First-principles data

When Mg_Ge in argutite (GeO2) is calculated with DD-RSH-CAM, the d_min(Mg–O), q = 0 is 1.98 angstrom, the displacement of Mg from the lattice site in charge state 0 is 0.00 angstrom, the d_min(Mg–O), q = -1 is 1.94 angstrom, the displacement of Mg from the lattice site in charge state -1 is 0.08 angstrom, the d_min(Mg–O), q = -2 is 1.99 angstrom and the displacement of Mg from the lattice site in charge state -2 is 0.00 angstrom.
We ran scalar-relativistic PBE0 on a free pair of neutral titanium and lead atoms (lowest electronic state found, relative to the separated-atom limit) (remark: not checked against measurements) and found that its interaction energy at a separation of 0.7 Å is 768.8 eV, its interaction energy at a separation of 0.8 Å is 463.2 eV and its interaction energy at a separation of 0.9 Å is 291.8 eV.
When interstitial Al in alpha-Al2O3 (R-3c) (charge +2, spin 1/2, about C3 symmetry, nucleus: O with 4 Al at 1.83 to 2.01 Å, 2.29 Å from the atom with the most spin, mean of 3 alike) is calculated with DFT-HSE06 (remark: this charge is never the stable one), the Fermi contact hyperfine coupling a_iso of ¹⁷O is -178 MHz, the ¹⁷O axial hyperfine parameter b with A∥ = a + 2b is -16.9 MHz, the e²qQ/h for ¹⁷O is -1.40 MHz, the electric field gradient asymmetry parameter is 0.29, the ∫(ρ↑ − ρ↓) dV over the atom's Voronoi cell is 0.120 electrons and the Ns↑ − Ns↓ in the atom's PAW sphere is 0.019 electrons.
When V_Ga in monoclinic Ga2O3 (charge +1, spin 1, on the Ga site with 4 O at a mean 1.84 Å, about C1 symmetry, nucleus: O with 1 O at 1.31 Å and 1 Ga at 1.99 Å, 5.6 Å from the atom with the most spin) is calculated with DD-PBE0 on HSE06 geometries (remark: a lower, rearranged state exists; the state is in doubt), the Fermi contact hyperfine coupling a_iso of ¹⁷O is -20.2 MHz, the ¹⁷O axial hyperfine parameter b with A∥ = a + 2b is -34.6 MHz, the e²qQ/h for ¹⁷O is -13.8 MHz and the ∫(ρ↑ − ρ↓) dV over the atom's Voronoi cell is 0.386 electrons.
We ran ωB97M-V/C-PCM//B3LYP-D4 on Si-C bond breaking in the Si(OH)F2-CH2SiH3 model cluster for SiC or SiCO (etchant: HF, solvent: water) (with 3 extra explicit water molecules and 1 M etchant, via an associative route) (remark: this method missed its lab check; the change with temperature is unreliable) and found that its log10 of the Eyring rate constant per bond (s⁻¹) at 80 °C and 1 M etchant is -11.2.
We ran HSE06 on r2SCAN geometries on an In atom (bonded to 5 O; to 6 O without the defect; 2.04 Å from the defect) at an O vacancy (charge 0; the missing O was bonded to 2 In and 1 Ga; nearest metals In at 1.6 Å, Ga at 1.9 Å, In at 2.0 Å, Ga at 3.2 Å and Ga at 3.2 Å) in amorphous InGaZnO_x (In/Ga/Zn molar ratio 1/3/2) (remark: such values missed their lab check, which had only other elements; a learned potential made the glass; the sign means little, as η is near 1) and found that its ¹¹⁵In NQCC (C_Q) is 147 MHz.
We ran r2SCAN+rVV10 on In-doped wurtzite AlN with In on 16.7% of cation sites, confined to alternate (0001) planes (fully relaxed Al40In8N48 supercell) (remark: not checked against measurements) and found that its lattice parameter a is 3.171 angstrom and its lattice parameter c is 5.112 angstrom.
We ran DFT-r2SCAN on wurtzite AlN with Mg on 8.33% of the cation sites and Hf on 8.33% of the cation sites ((0001) film at +1% biaxial strain, one quasi-random Al40Mg4Hf4N48 cell) (remark: not checked against measurements) and found that its vL along c at constant D is 8.96 km/s.
We ran DFT-r2SCAN on an In atom (with a share of the trapped electrons; neighbours O at 2.15, 2.22, 2.23 and 2.23 Å; nearest metal Ga at 2.71 Å; 5.23 Å from the defect) at an O vacancy holding one H (charge -1; as H on metal; the missing O was bonded to 2 Ga and 1 Zn; nearest metals Zn at 1.7 Å, Ga at 1.7 Å, Ga at 2.9 Å, Ga at 3.5 Å and In at 3.8 Å) in low-density amorphous InGaZnO4 (4.75 g/cm³) (remark: a learned potential made the glass; metals trap two of the electrons, and in HSE06 such forms are almost never as stable as charge +1) and found that its change in s-orbital occupation in the atomic sphere relative to the same atom in the defect-free structure is 0.07.
When H_i near the a-Al2O3/a-In3GaZn2O8 interface (d = 0.5 Å from interface 1 into a-In3GaZn2O8, bonding: 1 O (q = +1), 1 In + 1 Zn (q = -1)) is calculated with HISS (remark: one site in one model; a metastable level in HSE06; the same calculation in HSE06 missed its lab check), the ε(0/-1) − E_VBM, a-In3GaZn2O8 is 1.92 eV.
We ran ωB97X-D3(BJ) on gaseous AlOF2⁺ (triplet, cation of: difluorooxoaluminium) and found that its internuclear separation R(Al–O) is 2.046 angstrom, its centre-to-ligand Al–F distance is 1.601 angstrom, its F–Al–F angle is 156 ° and its angle F-Al-O is 102 °.
When gaseous LuCl2⁻ (anion of: lutetium dichloride) is calculated with ωB97M-V//ωB97X-D3(BJ), the multiplicity of the electronic ground state is 1.